Computed values

compound & symmetry & functional & result \\
\hline
PtS2 & P21/c & DD-RSH-CAM & calculated E$_g$^dir 2.596 eV \\
Sn4Zn4Se7Te & P3m1 & PET-OMat-S (machine-learned potential) & heat of formation -0.45 eV/atom \\